DFT (PBEsol) gives InGaSbBi (R3m) a lattice constant a of 4.527 Å, a lattice constant c of 22.42 Å, a density of 6.451 g/cm³, a mean distance to the nearest neighbour of 2.754 Å, a shortest distance from In to its first shell of neighbours of 2.823 Å and a longest distance from In to its first shell of neighbours of 2.848 Å.

DFT (PBEsol) predicts that Li3PS4 (I-42m) (-1% uniaxial strain along [110]) has a lattice constant a of 5.520 Å, a lattice constant c of 10.03 Å, a density of 1.956 g/cm³, a mean distance to the nearest neighbour of 2.191 Å, a shortest distance from P to its first shell of neighbours of 2.053 Å and a longest distance from P to its first shell of neighbours of 2.054 Å.

DFT (PBEsol) gives IrRu4W (Amm2) (-2.4% axial strain in the [100] direction) a lattice constant a of 4.206 Å, a lattice constant b of 2.744 Å, a lattice constant c of 14.22 Å, a density of 15.79 g/cm³, a mean distance to the nearest neighbour of 2.624 Å and a shortest distance from W to its first shell of neighbours of 2.615 Å.

DFT (PBE) predicts that In3GaO6 (Cm) has a lattice constant a of 11.63 Å, a lattice constant b of 3.299 Å, a lattice constant c of 7.183 Å, a density of 6.383 g/cm³, a mean distance to the nearest neighbour of 2.033 Å and a β of the conventional cell of 105.6 °.

DFT (PBE) predicts that SnSiO4 (C2) (under 4.5 GPa) has a lattice constant a of 4.903 Å, a lattice constant b of 9.165 Å, a lattice constant c of 8.303 Å, a density of 3.757 g/cm³, a mean distance to the nearest neighbour of 1.701 Å and a shortest distance from Si to its first shell of neighbours of 1.616 Å.

DFT (PBE) predicts that CoFeB2 (Amm2) (+2% axial strain in the [100] direction) has a lattice constant a of 3.062 Å, a lattice constant b of 2.838 Å, a lattice constant c of 7.275 Å, a density of 7.167 g/cm³, a mean distance to the nearest neighbour of 1.973 Å and a shortest distance from B to its first shell of neighbours of 1.858 Å.

DFT (PBE) gives InCuCs2Br6 (I4/mmm) (+1.5% (110) biaxial strain) a lattice constant a of 8.118 Å, a lattice constant c of 10.81 Å, a density of 4.305 g/cm³, a mean distance to the nearest neighbour of 2.827 Å, a shortest distance from Cu to its first shell of neighbours of 2.359 Å and a longest distance from Cu to its first shell of neighbours of 2.359 Å.

DFT (PBE) predicts that SnSi7C8 (R3m) has a lattice constant a of 3.156 Å, a lattice constant c of 62.23 Å, a density of 3.818 g/cm³, a mean distance to the nearest neighbour of 1.903 Å, a shortest distance from Sn to its first shell of neighbours of 2.057 Å and a longest distance from Sn to its first shell of neighbours of 2.212 Å.

DFT (PBE) gives TaKO2S (P4/mmm) a lattice constant a of 4.039 Å, a lattice constant c of 4.953 Å, a density of 5.838 g/cm³, a mean distance to the nearest neighbour of 2.278 Å, a shortest distance from Ta to its first shell of neighbours of 2.020 Å and a longest distance from Ta to its first shell of neighbours of 2.020 Å.

r²SCAN+rVV10 gives Ge4SSeTe2 (Pm) a lattice constant a of 4.641 Å, a lattice constant b of 3.927 Å, a lattice constant c of 11.15 Å, a density of 5.365 g/cm³, a mean distance to the nearest neighbour of 2.593 Å and a β of the conventional cell of 90.47 °.

DFT (PBEsol) gives ilmenite-type manganese(II) titanate a lattice constant a of 5.089 Å, a lattice constant c of 14.14 Å, a density of 4.739 g/cm³ and a mean distance to the nearest neighbour of 1.925 Å. In experiments on it, a = 5.137 Å (ilmenite, 298 K) and the density is 4.55 g/cm³.

DFT (PBEsol) predicts that Al3In3N2As4 (P3m1) (under 0.5 GPa) has a lattice constant a of 3.846 Å, a lattice constant c of 19.41 Å, a density of 5.032 g/cm³, a mean distance to the nearest neighbour of 2.281 Å, a shortest distance from Al to its first shell of neighbours of 1.879 Å and a longest distance from Al to its first shell of neighbours of 2.455 Å.

DFT (PBEsol) gives Cs2AgSbCl6 (caesium silver antimony chloride) (P4/mmm) a lattice constant a of 5.263 Å, a lattice constant c of 10.88 Å, a density of 3.901 g/cm³ and a mean distance to the nearest neighbour of 2.790 Å.

DFT (PBEsol) predicts that La2YScO6 (Amm2) (at 10 GPa) has a lattice constant a of 3.726 Å, a lattice constant b of 9.040 Å, a lattice constant c of 8.212 Å, a density of 6.094 g/cm³, a mean distance to the nearest neighbour of 2.163 Å and a shortest distance from La to its first shell of neighbours of 2.308 Å.

r2SCAN meta-GGA predicts that Al2In3As5 (Cm) (-1.5% (001) biaxial strain) has a lattice constant a of 13.68 Å, a lattice constant b of 4.127 Å, a lattice constant c of 10.30 Å, a density of 5.016 g/cm³, a mean distance to the nearest neighbour of 2.514 Å and a shortest distance from In to its first shell of neighbours of 2.603 Å.

DFT (PBE) gives WNi2CoO6 (R3) (under 8 GPa) a lattice constant a of 4.981 Å, a lattice constant c of 13.95 Å, a density of 7.579 g/cm³, a mean distance to the nearest neighbour of 1.939 Å, a shortest distance from W to its first shell of neighbours of 1.894 Å and a longest distance from W to its first shell of neighbours of 2.002 Å.